Compound	Space group	Case	Method	Result
4H-germanium	P6$_{3}$/mmc, no. 194	sheared by +5.4% between the [1$\bar{1}$00] and [11$\bar{2}$0] axes	GFN1-xTB (tight binding)	wavenumber of the lowest-lying optical phonon at the Brillouin zone centre (negative if imaginary) 40.48 cm-1
VSi	Cmmm	on the lattice of TiSi	GGA-PBEsol	wavenumber of the lowest-lying optical phonon at the Brillouin zone centre (negative if imaginary) 76.57 cm-1
InGa2AlSb4	Cm	-	PET-MAD-S 1.6 (machine-learned potential)	wavenumber of the lowest-lying optical phonon at the Brillouin zone centre (negative if imaginary) 40.01 cm-1
ordered Sn$_{0.25}$Ge$_{0.25}$Si$_{0.5}$O$_{2}$	Cmm2, no. 35	-	rigid-ion Morse (force field)	wavenumber of the lowest-lying optical phonon at the Brillouin zone centre (negative if imaginary) -47.87 cm-1
ordered Ta$_{0.5}$Nb$_{0.5}$Bi	Imm2, no. 44	-	GGA-PBEsol	wavenumber of the lowest-lying optical phonon at the Brillouin zone centre (negative if imaginary) 82.56 cm-1
Ta4Co6RuCu	Cm	-	PET-OMat-S (machine-learned potential)	wavenumber of the lowest-lying optical phonon at the Brillouin zone centre (negative if imaginary) -60.01 cm-1
tantalum molybdenum nitride (Ta$_{2}$MoN$_{3}$)	P$\bar{6}$, no. 174	-	MACE-MPA-0 (machine-learned potential)	wavenumber of the lowest-lying optical phonon at the Brillouin zone centre (negative if imaginary) 53.28 cm-1
ordered Sn$_{0.125}$Si$_{0.875}$	P$\bar{4}$3m, no. 215	(001) biaxial strain, ε = -0.5%	DFT-LDA	wavenumber of the lowest-lying optical phonon at the Brillouin zone centre (negative if imaginary) 89.93 cm-1
intermetallic Hf$_{2}$Zr$_{3}$Al	R32, no. 155	-	PET-OMat-S (machine-learned potential)	wavenumber of the lowest-lying optical phonon at the Brillouin zone centre (negative if imaginary) 71.17 cm-1
ordered HgS$_{0.5}$Se$_{0.5}$	R3m, no. 160	lattice fixed to that of Cd$_{2}$SSe	GGA-PBEsol	wavenumber of the lowest-lying optical phonon at the Brillouin zone centre (negative if imaginary) 18.20 cm-1
wurtzite indium(III) nitride	-	(10$\bar{1}$0) biaxial strain, ε = -3%	GGA-PBE	wavenumber of the lowest-lying optical phonon at the Brillouin zone centre (negative if imaginary) 80.28 cm-1
GaAl$_{2}$P$_{2}$Sb	Imm2, no. 44	-	vdW-DF	wavenumber of the lowest-lying optical phonon at the Brillouin zone centre (negative if imaginary) 75.02 cm-1
rock-salt TiN	Fm-3m	-3% biaxial strain in the (001) plane	MEAM (force field)	wavenumber of the lowest-lying optical phonon at the Brillouin zone centre (negative if imaginary) 464.4 cm-1
tantalum niobium bismuth oxide (Ta$_{2}$NbBiO$_{10}$)	Pm, no. 6	-	PET-OMAD-S (machine-learned potential)	wavenumber of the lowest-lying optical phonon at the Brillouin zone centre (negative if imaginary) -41.78 cm-1
gallium yttrium nitride (GaYN$_{2}$)	Cm, no. 8	-	PET-MAD-S 1.6 (machine-learned potential)	wavenumber of the lowest-lying optical phonon at the Brillouin zone centre (negative if imaginary) 85.47 cm-1
wurtzite zinc(II) sulfide	P6$_{3}$mc, no. 186	uniaxial [0001] strain of +0.75%	GGA-PBEsol	wavenumber of the lowest-lying optical phonon at the Brillouin zone centre (negative if imaginary) 70.28 cm-1
silver copper aluminum selenide (AgCuAl$_{2}$Se$_{4}$)	I$\bar{4}$, no. 82	-	MACE-MPA-0+D3(BJ) (machine-learned potential)	wavenumber of the lowest-lying optical phonon at the Brillouin zone centre (negative if imaginary) 32.98 cm-1
cesium indium niobium oxide (CsInNb$_{2}$O$_{7}$)	P4/mmm, no. 123	-	MACE-MPA-0 (machine-learned potential)	wavenumber of the lowest-lying optical phonon at the Brillouin zone centre (negative if imaginary) -178.5 cm-1
intermetallic WRuCo$_{6}$	P$\bar{6}$m2, no. 187	-	MACE-MPA-0 (machine-learned potential)	wavenumber of the lowest-lying optical phonon at the Brillouin zone centre (negative if imaginary) 112.4 cm-1
KH2PO3S	Cm	+2% biaxial strain in the (100) plane	GGA-PBEsol	wavenumber of the lowest-lying optical phonon at the Brillouin zone centre (negative if imaginary) 75.21 cm-1; orientationally averaged electronic relative permittivity ε$_{r}$,∞ 2.758; mean long-wavelength refractive index 1.661
ordered In$_{0.5}$Ga$_{0.5}$P	P3m1, no. 156	(0001) biaxial strain, ε = +0.8%	GFN1-xTB (tight binding)	wavenumber of the lowest-lying optical phonon at the Brillouin zone centre (negative if imaginary) 54.87 cm-1
intermetallic LiAu$_{2}$	P$\bar{3}$m1, no. 164	-	GGA-PBEsol	wavenumber of the lowest-lying optical phonon at the Brillouin zone centre (negative if imaginary) 36.41 cm-1
lanthanum ruthenium germanide (LaRu$_{2}$Ge$_{2}$)	I4/mmm, no. 139	+2% equibiaxial strain in (110), other strain components zero	GGA-PBEsol	wavenumber of the lowest-lying optical phonon at the Brillouin zone centre (negative if imaginary) 92.66 cm-1
barium zirconium lead oxide (Ba$_{2}$ZrPbO$_{6}$)	I4/m, no. 87	+1.6% equibiaxial strain in (001), other strain components zero	GGA-PBEsol	wavenumber of the lowest-lying optical phonon at the Brillouin zone centre (negative if imaginary) -46.93 cm-1; orientationally averaged electronic relative permittivity ε$_{r}$,∞ 5.392; mean long-wavelength refractive index 2.322